DFT results

With HSE06 on r²SCAN+rVV10 geometries, we obtain for Sn:HfO2 in the antipolar Pbca phase, 6.25 cation% Sn (epitaxial constraint: polar phase (001), biaxial strain +2%, orientation of lowest energy for this phase, 1 SQS, Hf30Sn2O64) (remark: not checked against measurements) an energy relative to the polar Pca21 film of -5.1 meV per formula unit.
Calculations on non-polar orthorhombic (Pbcn) Hf0.5Zr0.5O2 with Sn on 6.25% of the cation sites (clamped to the polar phase's (111) plane at +2% biaxial strain, in its own lowest orientation, one quasi-random Hf15Zr15Sn2O64 cell) with r²SCAN+rVV10 (remark: not checked against measurements) yield an energy relative to the polar Pca21 film of 44.1 meV per formula unit.
With HSE06 on r²SCAN+rVV10 geometries, we obtain for the antipolar Pbca phase of Hf0.5Zr0.5O2 with Ca substituted on 6.25% of the cation sites and 3.12% of the O sites vacant for charge compensation (epitaxial constraint: polar phase (111), biaxial strain -2%, orientation of lowest energy for this phase, 1 SQS, Hf15Zr15Ca2O62) (remark: not checked against measurements) an energy relative to the polar Pca21 film of -19.9 meV per formula unit.
With r²SCAN+rVV10, we obtain for the antipolar Pbca phase of HfO2 with Gd substituted on 6.25% of the cation sites and 1.56% of the O sites vacant for charge compensation (epitaxial constraint: polar phase (111), biaxial strain +3%, orientation of lowest energy for this phase, 1 SQS, Hf30Gd2O63) (remark: not checked against measurements) an energy relative to the polar Pca21 film of -6.6 meV per formula unit.
With r²SCAN+rVV10, we obtain for the antipolar Pbca phase of HfO2 with Be substituted on 3.12% of the cation sites and 1.56% of the O sites vacant for charge compensation (epitaxial constraint: polar phase (001), biaxial strain -2%, orientation of lowest energy for this phase, 1 SQS, Hf31BeO63) (remark: not checked against measurements) an energy relative to the polar Pca21 film of -37.4 meV per formula unit.
With r²SCAN+rVV10, we obtain for polar o-HfO2 co-doped on the cation sublattice with Y (6.25%) and Ta (6.25%) (epitaxial constraint: polar phase (001), biaxial strain -2%, orientation of lowest energy for this phase, 1 SQS, Hf28Y2Ta2O64) (remark: not checked against measurements) an energy relative to the polar Pca21 film of -23.7 meV per formula unit.
With r²SCAN+rVV10, we obtain for polar Pca2₁ Hf0.5Zr0.5O2 containing Sr on 6.25% of cation sites together with compensating O-site vacancies on 3.12% of O sites (epitaxial constraint: polar phase (111), biaxial strain -2%, orientation of lowest energy for this phase, 1 SQS, Hf15Zr15Sr2O62) (remark: not checked against measurements) an energy relative to the polar Pca21 film of 0.0 meV per formula unit.
With HSE06 on r²SCAN+rVV10 geometries, we obtain for polar Pca2₁ Hf0.5Zr0.5O2 containing Sr on 3.12% of cation sites together with compensating O-site vacancies on 1.56% of O sites (epitaxial constraint: polar phase (111), biaxial strain 0%, orientation of lowest energy for this phase, 1 SQS, Zr16Hf15SrO63) (remark: not checked against measurements) an energy relative to the polar Pca21 film of 0.0 meV per formula unit.
Calculations on monoclinic (P21/c) ZrO2 with Ti on 12.5% of the cation sites (clamped to the polar phase's (111) plane at 0% biaxial strain, in its own lowest orientation, one quasi-random Zr28Ti4O64 cell) with DFT-LDA (remark: not checked against measurements; the monoclinic phase is strongly distorted) yield an energy relative to the polar Pca21 film of 38.6 meV per formula unit.
With r²SCAN+rVV10, we obtain for tetragonal P42/nmc HfO2 with Nd substituting 6.25% of the cation sites and charge-compensating vacancies on 1.56% of the O sites (epitaxial constraint: polar phase (001), biaxial strain 0%, orientation of lowest energy for this phase, 1 SQS, Hf30Nd2O63) (remark: this method missed its lab check; the tetragonal cell is distorted, and is tetragonal only on average) an energy relative to the polar Pca21 film of 66.0 meV per formula unit.
Calculations on antipolar orthorhombic Pbca HfO2 with cation fractions of 6.25% aluminum and 6.25% niobium (epitaxial constraint: polar phase (001), biaxial strain -2%, orientation of lowest energy for this phase, 1 SQS, Hf28Al2Nb2O64) with DFT (PBEsol) (remark: not checked against measurements) yield an energy relative to the polar Pca21 film of -16.3 meV per formula unit.
With HSE06 on r²SCAN+rVV10 geometries, we obtain for polar orthorhombic (Pca21) HfO2 with Mg on 3.12% of the cation sites and compensating vacancies on 1.56% of the O sites (clamped to the polar phase's (001) plane at +2% biaxial strain, in its own lowest orientation, one quasi-random Hf31MgO63 cell) (remark: not checked against measurements) an energy relative to the polar Pca21 film of -11.5 meV per formula unit.
With DFT-LDA, we obtain for Ce:HfO2 in the antipolar Pbca phase, 12.5 cation% Ce (epitaxial constraint: polar phase (001), biaxial strain -2%, orientation of lowest energy for this phase, 1 SQS, Hf28Ce4O64) (remark: not checked against measurements) an energy relative to the polar Pca21 film of -37.4 meV per formula unit.
With DFT-LDA, we obtain for tetragonal P42/nmc HfO2 with Al substituting 12.5% of the cation sites and charge-compensating vacancies on 3.12% of the O sites (epitaxial constraint: polar phase (001), biaxial strain +2%, orientation of lowest energy for this phase, 1 SQS, Hf28Al4O62) (remark: the same calculation in r2SCAN+rVV10 missed its lab check; a more distorted form of the stress-free polar phase is lower; the tetragonal cell is distorted, and is tetragonal only on average) an energy relative to the polar Pca21 film of -56.5 meV per formula unit.
With DFT-LDA, we obtain for polar orthorhombic (Pca21) Hf0.5Zr0.5O2 with Ce on 6.25% of the cation sites (epitaxial constraint: polar phase (001), biaxial strain +3%, orientation of lowest energy for this phase, 1 SQS, Hf15Zr15Ce2O64) (remark: not checked against measurements) an energy relative to the polar Pca21 film of -18.8 meV per formula unit.
Calculations on Ce-substituted ZrO2 (monoclinic, P21/c) with a Ce cation fraction of 12.5% (epitaxial constraint: polar phase (001), biaxial strain 0%, orientation of lowest energy for this phase, 1 SQS, Zr28Ce4O64) with HSE06 on r²SCAN+rVV10 geometries (remark: not checked against measurements) yield an energy relative to the polar Pca21 film of -28.2 meV per formula unit.
Calculations on antipolar orthorhombic (Pbca) HfO2 with Ca on 6.25% of the cation sites and compensating vacancies on 3.12% of the O sites (clamped to the polar phase's (001) plane at +2% biaxial strain, in its own lowest orientation, one quasi-random Hf30Ca2O62 cell) with HSE06 on r²SCAN+rVV10 geometries (remark: not checked against measurements) yield an energy relative to the polar Pca21 film of -23.0 meV per formula unit.
With HSE06 on r²SCAN+rVV10 geometries, we obtain for monoclinic (P21/c) ZrO2 (clamped to the polar phase's (011) plane at -1% biaxial strain, in its own lowest orientation) (remark: not checked against measurements) an energy relative to the polar Pca21 film of -9.4 meV per formula unit.
With r²SCAN+rVV10, we obtain for tetragonal P42/nmc ZrO2 with Zn substituting 3.12% of the cation sites and charge-compensating vacancies on 1.56% of the O sites (epitaxial constraint: polar phase (001), biaxial strain -2%, orientation of lowest energy for this phase, 1 SQS, Zr31ZnO63) (remark: this method missed its lab check) an energy relative to the polar Pca21 film of 4.9 meV per formula unit.
With HSE06 on r²SCAN+rVV10 geometries, we obtain for t-phase Hf0.5Zr0.5O2 (space group P42/nmc) with 6.25 cation% La and 6.25 cation% Ta (epitaxial constraint: polar phase (001), biaxial strain +2%, orientation of lowest energy for this phase, 1 SQS, Hf14Zr14La2Ta2O64) (remark: the same calculation in r2SCAN+rVV10 missed its lab check; the tetragonal cell is distorted, and is tetragonal only on average) an energy relative to the polar Pca21 film of -46.5 meV per formula unit.
Calculations on monoclinic P21/c Hf0.5Zr0.5O2 with 12.5% cation-site Sc doping and 3.12% of O sites vacant for charge compensation (epitaxial constraint: polar phase (001), biaxial strain 0%, orientation of lowest energy for this phase, 1 SQS, Hf14Zr14Sc4O62) with r2SCAN meta-GGA (remark: not checked against measurements) yield an energy relative to the polar Pca21 film of -39.8 meV per formula unit.
Calculations on o-Hf0.5Zr0.5O2 (Pca2₁, polar) (epitaxial constraint: polar phase (101), biaxial strain -1%, orientation of lowest energy for this phase, 1 SQS, Hf16Zr16O64) with DFT-LDA (remark: not checked against measurements) yield an energy relative to the polar Pca21 film of 0.0 meV per formula unit.
With r2SCAN meta-GGA, we obtain for baddeleyite-type (P21/c) Hf0.5Zr0.5O2 with 3.12% of O sites left empty and no charge compensation of the vacancies (epitaxial constraint: polar phase (111), biaxial strain +2%, orientation of lowest energy for this phase, 1 SQS, Hf16Zr16O62) (remark: not checked against measurements) an energy relative to the polar Pca21 film of -14.3 meV per formula unit.
Calculations on the antipolar Pbca phase of Hf0.5Zr0.5O2 with Gd substituted on 12.5% of the cation sites and 3.12% of the O sites vacant for charge compensation (epitaxial constraint: polar phase (111), biaxial strain -2%, orientation of lowest energy for this phase, 1 SQS, Hf14Zr14Gd4O62) with r2SCAN meta-GGA (remark: not checked against measurements) yield an energy relative to the polar Pca21 film of 6.8 meV per formula unit.